Computed values

When the (10-10) surface of hcp Ag [P63/mmc] (12.3 Å film) is calculated with WC, the N(E) within ~0.2 eV of E$_F$ is 0.289 states/eV per atom. When a 2D sheet of HfNbSe$_4$ [No. 10] (1 ML) is calculated with PBEsol, the N(E) within ~0.2 eV of E$_F$ is 0.415 states/eV per atom. We ran PBE on a (010) slab of Ta$_2$Nb$_2$CN$_3$ [No. 12] (4.5 Å thick layer) and found that its N(E) within ~0.2 eV of E$_F$ is 0.657 states/eV per atom. When a (10$\bar{1}$0) slab of W$_2$Mo [No. 164] (3.8 Å thick layer) is calculated with PBE, the N(E) within ~0.2 eV of E$_F$ is 0.990 states/eV per atom. When hcp Gd [P63/mmc] is calculated with WC (remark: doubtful), the N(E) within ~0.2 eV of E$_F$ is 2.072 states/eV per atom and the spin polarization P close to the Fermi level is -37.42 %. When B2 AlRu [No. 221] is calculated with LDA, the N(E) within ~0.2 eV of E$_F$ is 0.768 states/eV per atom and the Fermi velocity averaged over the Fermi surface is 5.724 10⁵ m/s. When the (100) surface of CaBe2Ge2 [P4/nmm] (7.9 Å film) is calculated with LDA (remark: doubtful), the N(E) within ~0.2 eV of E$_F$ is 0.279 states/eV per atom. When cubic TiH$_2$ is calculated with PBEsol, the N(E) within ~0.2 eV of E$_F$ is 0.562 states/eV per atom and the Fermi velocity averaged over the Fermi surface is 1.949 10⁵ m/s. We ran PBE on the (11-20) surface of FePd [P-6m2] (8.2 Å film) and found that its N(E) within ~0.2 eV of E$_F$ is 0.855 states/eV per atom, its spin polarization P close to the Fermi level is -66.49 % and its maximum local spin moment is 3.089 Bohr magnetons. When a (100) slab of IrNiSi$_2$ [No. 31] (3.5 Å thick layer) is calculated with LDA, the N(E) within ~0.2 eV of E$_F$ is 0.715 states/eV per atom. When the (100) surface of TaGa3 [I4/mmm] (5.7 Å film) is calculated with PBEsol, the N(E) within ~0.2 eV of E$_F$ is 0.638 states/eV per atom. When the (100) surface of NbAsP [C2/m] (15.8 Å film) is calculated with PBEsol, the N(E) within ~0.2 eV of E$_F$ is 0.314 states/eV per atom. When a (0001) slab of hcp Hf (17.7 Å thick layer) is calculated with PBEsol, the N(E) within ~0.2 eV of E$_F$ is 1.066 states/eV per atom. We ran LDA on a 2D sheet of HfTe$_2$ [No. 164] (1 ML) and found that its N(E) within ~0.2 eV of E$_F$ is 0.301 states/eV per atom. When a (10$\bar{1}$0) slab of hexagonal close-packed La (9.5 Å thick layer) is calculated with PBEsol, the N(E) within ~0.2 eV of E$_F$ is 1.852 states/eV per atom. We ran r²SCAN+rVV10 on a (110) slab of beta-CoGa (10.2 Å thick layer) and found that its N(E) within ~0.2 eV of E$_F$ is 0.622 states/eV per atom.